DFT results

MACE-MPA-0 (machine-learned potential) run on Ni₄Ga₃Ge [R3], neutral antisite germanium on the nickel sublattice (next to 6 Ga, 1 Ge and 6 Ni), 32-atom cell, chemical potentials of the pure elements finished: formation energy = 2.4 eV
PBEsol run on SrVCoP₂ [I-4m2] finished: transverse sound velocity vt of the polycrystalline aggregate = 2.581 km/s, ΘD (elastic) = 335.1 K